Within r²SCAN, orthorhombic Ag3Pd3InSb (space group Imm2, no. 44) (+1.2% biaxial strain in the (010) plane) is found to have a density of states N(E) averaged over approximately EF ± 0.2 eV of 0.353 states/eV per atom, an E(ε) − E(0) of 2.568 meV/atom and an average in-plane normal stress (+ tensile, − compressive) of 1.925 GPa.
tetragonal Mg2ScPd3 (space group P4/mmm, no. 123) was studied in BLYP, where its density of states N(E) averaged over approximately EF ± 0.2 eV equals 0.451 states/eV per atom.
In5Sn2 (space group C2/m) was studied in GGA-PBEsol (remark: doubtful), where its density of states N(E) averaged over approximately EF ± 0.2 eV equals 0.446 states/eV per atom.
hexagonal WTa2S4Se2 (space group P-6m2, no. 187) (-4.5% biaxial strain in the (0001) plane) was studied in LDA, where its density of states N(E) averaged over approximately EF ± 0.2 eV equals 0.539 states/eV per atom.
Within rVV10, monoclinic VMoSe4 (space group Cm, no. 8) is found to have a density of states N(E) averaged over approximately EF ± 0.2 eV of 0.674 states/eV per atom.
Ge2Sn3C3 (space group Pm) (+1.5% uniaxial strain along [100], other dimensions held) was studied in rVV10, where its density of states N(E) averaged over approximately EF ± 0.2 eV equals 0.070 states/eV per atom.
Within GGA-PBEsol, rhombohedral TiNbN2 (space group R-3m, no. 166) (on the lattice of TiVN2) is found to have a density of states N(E) averaged over approximately EF ± 0.2 eV of 0.358 states/eV per atom and a mean Fermi speed of 8.254 10⁵ m/s.
orthorhombic Ge7C (space group Pmm2, no. 25) (+3% biaxial strain in the (010) plane, other dimensions held) was studied in GGA-PBEsol, where its density of states N(E) averaged over approximately EF ± 0.2 eV equals 0.089 states/eV per atom, its E(ε) − E(0) equals 19.88 meV/atom and its average in-plane normal stress (+ tensile, − compressive) equals 5.137 GPa.
Within r²SCAN, rhombohedral TaNbW2C3 (space group R3m, no. 160) is found to have a density of states N(E) averaged over approximately EF ± 0.2 eV of 0.424 states/eV per atom.
Within GGA-PBEsol, cubic CrRuFeGa (space group F-43m, no. 216) is found to have a density of states N(E) averaged over approximately EF ± 0.2 eV of 0.898 states/eV per atom, a mean Fermi speed of 1.486 10⁵ m/s, a near-EF spin polarization of 90.79 % and a largest local magnetic moment (spin contribution) of 1.241 μB.
tetragonal Au2PdIn (space group I4/mmm, no. 139) was studied in optB86b-vdW, where its density of states N(E) averaged over approximately EF ± 0.2 eV equals 0.358 states/eV per atom and its mean Fermi speed equals 10.06 10⁵ m/s.
rhombohedral TiTlBr6 (space group R-3, no. 148) was studied in GGA-PBEsol, where its density of states N(E) averaged over approximately EF ± 0.2 eV equals 0.433 states/eV per atom, its isotropic shear modulus μ (Hill approximation) equals 10.45 GPa, its polycrystalline Young's modulus (Hill) equals 26.41 GPa, its C11 equals 30.76 GPa, its C12 equals 9.04 GPa and its C13 equals 13.21 GPa.
tetragonal Mn3FePd4 (space group P4/mmm, no. 123) was studied in HSE (remark: not the ground state), where its density of states N(E) averaged over approximately EF ± 0.2 eV equals 0.264 states/eV per atom, its near-EF spin polarization equals -28.94 % and its largest local magnetic moment (spin contribution) equals 4.356 μB.
Within mBEEF, Ti3S4Te2 (space group P-3m1) is found to have a density of states N(E) averaged over approximately EF ± 0.2 eV of 0.354 states/eV per atom.
Within GGA-PBEsol, tetragonal TiV2Ge2 (space group P4/mbm, no. 127) is found to have a density of states N(E) averaged over approximately EF ± 0.2 eV of 0.466 states/eV per atom.
Within GGA-PBEsol, tetragonal CaPtSb2 (space group P4/nmm, no. 129) (on the lattice of CaNiSb2) is found to have a density of states N(E) averaged over approximately EF ± 0.2 eV of 0.475 states/eV per atom.